Simulation summary

At the r2SCAN+rVV10 level, TiBr₄ on the hydroxylated (-111) facet of monoclinic-phase ZrO₂ bearing 4.5 bridging OH nm⁻² (molecular adsorbate, areal density 0.75 nm⁻²) (remark: a bond of the surface opens) shows a shortest Br(adsorbate)-Zr(surface) bond length of 2.91 Å, a shortest Ti(adsorbate)-O(surface) bond length of 1.93 Å, a shortest donor-H-to-acceptor distance in O-H···Br hydrogen bonds from the surface of 2.18 Å and a largest change in Br–Ti bond distance upon adsorption of 0.321 Å.